Calculated properties

Q: What does HSE06 give for N on O's site in amorphous In-Zn oxide (In:Zn = 1:2) (mean over sites, Fermi level at the conduction band minimum, against ½N2 and ½O2) (remark: a learned potential made the glass; not checked against measurements, and a related check on crystals missed; a single hole may be bound too weakly)?
A: The formation energy (charge 0) is 4.67 eV.